First-principles data

cubic PtFe (No. 221), constrained to the FeCo lattice
functional: PBEsol
near-Fermi-level density of states (DOS, window half-width ≈ 0.2 eV): 1.364 states/eV per atom
average band velocity magnitude at EF: 3.715 10⁵ m/s
DOS spin polarization near EF: -43.74 %
largest local magnetic moment (spin contribution): 2.424 μB
experiment: unstrained PtFe (chemically ordered): ordered moment 2.8 μB (for Fe, neutron diffraction)

cubic TiO2 (No. 225)
functional: rSCAN
calculated lowest direct bandgap: 2.197 eV
experiment: TiO2 (anatase, I41/amd): smallest direct gap 3.5 eV